Computed values

adsorbed manganese cluster of 5 atoms on clean TiC(100), lowest form found, unreacted with the surface by RPBE (remark: the same calculation in r2SCAN+rVV10 missed its lab check) → cluster binding energy per atom vs. separated adatoms on the surface (positive = bound) 0.93 eV, dissociation energy for loss of one atom as an isolated adatom 1.20 eV, average binding energy per atom of the supported cluster, free-atom reference (positive = bound) 2.46 eV, dissociation energy into adsorbed 3-atom and 2-atom clusters 1.75 eV